formula & space group & case & functional & remark & result \\
\hline
indium zinc oxide (amorphous, 1 In per 2 Zn) & - & O atom (bonded to 2 In and 1 Zn at 1.96 to 2.06 Å), non-defective cell, melt-quench realization 5 & LAK on r²SCAN geometries & such values missed their lab check; a learned potential made the glass & oxygen-17 quadrupolar coupling C_Q 3.92 MHz \\
oxygen vacancy near the Al2SiO5/GaN(0001) interface & - & 1.1 Å into the amorphous Al2SiO5 from interface 2, the N face, (000-1), of GaN against Al2SiO5, at a site bonded to 2 Al + 1 Si, Fermi level at the VBM of GaN, against O2 molecules & r2SCAN meta-GGA & one site in one model; not checked against measurements & ΔEf, charge state +1 4.42 eV; ΔEf, charge state 0 5.70 eV \\
α-cristobalite SiO2(101) with 4.9 single silanols per nm² & - & band of the bend of OH bonded to Ge (the lower in wavenumber of 2 such; one mode per cell) at the reacting site after the step Ge-O-H* + Hf(NMe2)4 → Ge-O-Hf(NMe2)3* + HNMe2 (earlier: GeCl4 binds at O-H and loses Cl as HCl, then H2O replaces the grafted group's Cl with OH, releasing HCl (three times)), 1.6 nm² cell & r²SCAN+rVV10 & such values missed their lab check in r2SCAN+rVV10; the product may have lower forms & harmonic vibrational frequency 1194 1/cm; harmonic band position after H → D exchange 878 1/cm \\
bare zinc-blende ZnS(110) & - & C atom (bonded to 3 H and C) of intact adsorbed EtOH, adsorbed at a surface density of 0.82 × 10¹⁴ per cm² & r²SCAN+rVV10 & - & interatomic distance between bonded C and H atoms 1.09 angstrom; carbon–carbon bond length 1.51 angstrom; height above the topmost non-hydrogen atom of the adsorbate-free surface 3.3 angstrom \\
hydroxylated (-111) surface of monoclinic ZrO2 with 4.5 bridging OH groups per nm² & - & surface Zr atom (bonded to 6 O; 1.3 Å below the adsorbate-free surface's top heavy atom) beside intact adsorbed GaMe3, adsorbed at a surface density of 0.75 × 10¹⁴ per cm² & PBEsol ΔSCF on r²SCAN+rVV10 geometries & its lab check passed, but had no case like this; its calibration, in a metal, may not carry over; a bond of the surface opens; less sure, as electrons probably drifted into a level that the hole pulls down; less sure for a transition metal in a compound & Zr 3d5/2 binding energy (referenced to the vacuum level of the adsorbate-free surface, calibrated to one measured line) 186.11 eV \\
Al3 N4 Y1 & No. 8 & lead atom occupying an aluminum lattice site (Pb(Al)), atomically ordered alloy, substitution at the 2a Wyckoff site, 4 neighbouring N atoms, average site–N distance 1.96 Å & r2SCAN meta-GGA & - & number of unpaired electrons (q = +1) 0.0; number of unpaired electrons (q = 0) 1; number of unpaired electrons (q = -1) 0.0; number of unpaired electrons (q = -2) 1; local magnetic moment on the Pb atom in charge state 0, within its PAW sphere 0.11 μB; local magnetic moment on the Pb atom in charge state -2, within its PAW sphere 0.19 μB \\
Al1 Ga1 Sb2 & No. 115 & chromium atom occupying a gallium lattice site (Cr(Ga)), alloy with ordered site occupancies & HSE06 hybrid DFT & spin-orbit coupling matters here, and is left out; less sure for a partly filled d or f shell; a charge may not be stable; this method missed its lab check & charge-state transition level (-/2-) referenced to the VBM 1.05 eV; charge-state transition level (-/2-) under the CBM 0.04 eV \\
elemental silicon & - & chromium–boron defect pair (Cr(i)–B(Si)), defect charge +1, Cs symmetry, near-C3v geometry & HSE06 at r²SCAN's lattice & - & average B–Si bond length (3 bonds of the defect B, 64-site supercell, single k-point) 2.131 angstrom \\